Computed values

Si in place of Ga at the interface of Pt(001) on GaN(0001) (1.42×10¹⁴ per cm²) was studied in DFT (r2SCAN) (remark: a nearly equal site gives another shift; a lone dopant may differ; an idealized interface; this method failed its lab check on Si and Ge), where its shift of the electron barrier (doped less clean) equals -0.73 eV. Mo0.5W0.5S2 on WSi2N4 was studied in r2SCAN+rVV10 with HSE06 band edges (remark: this method failed a lab check: barrier for holes), where its hole barrier from the lower sheet into the upper equals 0.372 eV. F-43m InAs(110) on P-43m Cu3TaS4(110) was studied in r2SCAN+rVV10 with HSE06 band edges, where its valence offset (film less substrate) equals 0.70 eV and its conduction offset (film less substrate) equals -1.86 eV. the TaRu/ZnO (0001) metal-semiconductor junction was studied in DFT (r2SCAN), where its interface energy equals -1.10 J/m². a Tl (0001) coating on TiO2 (110) (brookite type) was studied in r2SCAN+rVV10 (remark: this method failed a lab check: a work of adhesion's change between two substrates), where its work of separation equals 0.61 J/m², its work of adhesion (at most twice the metal's surface energy) equals 0.61 J/m² and its contact angle equals 72 degrees. Within DFT (r2SCAN), VPt on Ge(110) is found to have an interface energy of 0.71 J/m². the HfW2/c-BN (110) metal-semiconductor junction was studied in DFT (r2SCAN), where its interface energy equals 3.36 J/m². Within r2SCAN with HSE06 band edges, a crystalline Ni3Ir gate electrode on a-ZrO2 (remark: a learned potential made the glass; doubtful) is found to have a hole barrier of 3.168 eV. Within HSE06 + spin-orbit coupling, the interface of In0.5Al0.5As with In0.5625Ga0.4375As on a (110) InP substrate is found to have an electron barrier from the first layer into the second of -0.528 eV, a hole barrier from the first layer into the second of -0.284 eV, a calculated first layer's gap of 1.420 eV and a calculated second layer's gap of 0.608 eV. Within r2SCAN+rVV10, orthorhombic MgSiN2 (010)/fluorite CaF2 (110) is found to have a work of separation of 1.25 J/m², a shortest distance across of 1.70 Å and an interface dipole of 2.08 eV. the interface of Al0.75Ga0.25As0.6875Sb0.3125 with AlAs0.875Sb0.125 on a (110) AlAs0.875Sb0.125 substrate was studied in HSE06 + spin-orbit coupling, where its electron barrier from the first layer into the second equals -0.075 eV, its hole barrier from the first layer into the second equals 0.429 eV, its calculated first layer's gap equals 1.392 eV and its calculated second layer's gap equals 1.746 eV. Within DFT (r2SCAN), a crystalline Pd3Hf gate electrode on a-ZrO2, with 2 interfacial O atoms per nm² (remark: a learned potential made the glass; this method failed its lab check) is found to have an effective work function of 4.104 eV. Within r2SCAN with HSE06 band edges, YGa6 on Ge(110) (remark: this method failed its lab check) is found to have an electron barrier of 0.13 eV and a hole barrier of 0.52 eV. Within r2SCAN with HSE06 band edges, the CoSi/Si (001) metal-semiconductor junction, with Pd segregated at the interface (remark: this method failed its lab check) is found to have an electron barrier of 0.64 eV and a hole barrier of 0.48 eV. Within dielectric-dependent PBE0, single-layer MoTe2 with an a-La0.7Al0.3O0.91N0.39 overlayer (remark: a learned potential made the glass; this method failed its lab check) is found to have a calculated insulator gap of 3.616 eV. Within r2SCAN with HSE06 band edges, the TaPd3/SiGe (110) metal-semiconductor junction (remark: this method failed its lab check) is found to have an electron barrier of 0.78 eV and a hole barrier of 0.25 eV. single-layer MoTe2 contacted by ZrC (100) was studied in r2SCAN+rVV10 with HSE06 band edges (remark: this method failed a lab check: a barrier's change between two contacts, against spectra), where its electron barrier equals 0.347 eV and its hole barrier equals 1.029 eV. monolayer BiOBr on Hf(0001) was studied in r2SCAN+rVV10 with HSE06 band edges (remark: this method failed a lab check: a barrier's change between two contacts, against spectra), where its hole barrier equals 3.792 eV. Within DFT (r2SCAN), Au/GaAs junction, Au(001) on GaAs(001), with Se_As at the interface (1.56×10¹⁴ cm⁻²) (remark: the reference site may not be converged; a lone dopant may differ; an idealized interface; this method failed its lab check on Si and Ge) is found to have a segregation energy (from the interior of GaAs) of -0.95 eV. Se in place of As or P at the interface of In0.5Ga0.5P on GaAs(001) (1.56×10¹⁴ per cm²) was studied in hybrid DFT (HSE06), where its energy relative to the main interface site (in place of As, in the interior of GaAs) equals 0.11 eV, its energy relative to the main interface site (in place of As, in the first atomic layer of GaAs) equals 0.05 eV, its energy relative to the main interface site (in place of P, in the second atomic layer of In0.5Ga0.5P) equals 0.00 eV and its energy relative to the main interface site (in place of P, in the interior of In0.5Ga0.5P) equals -0.01 eV. Within r2SCAN+rVV10, orthorhombic Y3TaO7 (010)/cubic Cu3TaS4 (100) is found to have a shortest distance across of 1.96 Å. Within r2SCAN+rVV10 with HSE06 band edges, a Bi (0001) coating on Al2O3 (01−12) (corundum type) is found to have an electron barrier of 4.40 eV. P63/mmc RhTe(10-10) on P42/n Zr3Ge(110) was studied in r2SCAN+rVV10, where its work of separation equals 3.44 J/m², its shortest distance across equals 2.56 Å and its contact potential equals 0.99 eV. Within r2SCAN+rVV10, monolayer BiOI on Ti(0001) is found to have a unrelaxed work of separation of 1.086 J/m², a spacing of 2.464 Å, a work function of the contact of 4.629 eV and a change of vacuum level on adding the sheet of -0.457 eV. tetragonal Ba4Sb2O (001) with a tetragonal Ba3SiO5 (001) overlayer was studied in r2SCAN+rVV10 with HSE06 band edges, where its valence offset (film less substrate) equals -1.48 eV and its conduction offset (film less substrate) equals 2.50 eV. Within a dielectric-dependent hybrid + spin-orbit coupling, the interface of SrTiO3 with K0.5Ag0.5NbO3 on a (001) SrTiO3 substrate is found to have a hole barrier from the first layer into the second of -0.256 eV, a calculated first layer's gap of 3.447 eV and a calculated second layer's gap of 2.588 eV. Within hybrid DFT (HSE06), Si(111)/WSi2(110) heterointerface with Al atoms occupying Si sites (1.95×10¹⁴ cm⁻²) (remark: an idealized interface; the same calculation in r2SCAN failed its lab check) is found to have an electron barrier of 0.69 eV and a hole barrier of 0.47 eV. Within r2SCAN+rVV10 with HSE06 band edges, a film of cubic RuAl (110) on tetragonal PbTiO3 (100) (remark: this method failed a lab check: a barrier's change between two metals on one substrate) is found to have an electron barrier of 0.88 eV and a hole barrier of 1.97 eV. Within r2SCAN+rVV10, cubic CoSi (110)/rhombohedral RbErS2 (10-14) is found to have a shortest distance across of 2.25 Å and an interface dipole of 1.87 eV. Within HSE06 + spin-orbit coupling, the interface of In0.6875Ga0.3125As with Al0.125Ga0.875As0.4375Sb0.5625 on a (001) InP substrate is found to have an electron barrier from the first layer into the second of 0.717 eV, a hole barrier from the first layer into the second of -0.334 eV, a calculated first layer's gap of 0.477 eV and a calculated second layer's gap of 0.861 eV. Mo0.25W0.75Se2/PtSe2 bilayer was studied in r2SCAN+rVV10 with HSE06 band edges (remark: this method failed a lab check: barrier for holes), where its hole barrier from the lower sheet into the upper equals -0.472 eV. trigonal CaZn2As2 (10-11) with a trigonal Si3N4 (10-10) overlayer was studied in r2SCAN+rVV10 with HSE06 band edges, where its valence offset (film less substrate) equals -2.79 eV and its conduction offset (film less substrate) equals 2.14 eV.